Q: What does r²SCAN+rVV10 give for a Cl atom (bonded to Cu of the surface) of the adsorbed product of the step HfCl4 → HfCl3* + Cl* on bare Cu2O(111) (coverage 0.81 per nm²) (remark: another termination may be more stable; the surface is metastable, as it has a lower form; the product may have lower forms)?
A: The Cl(adsorbate)-Cu(surface) bond distance is 2.07 Å and the vertical distance above the highest heavy atom of the adsorbate-free surface is 1.3 Å.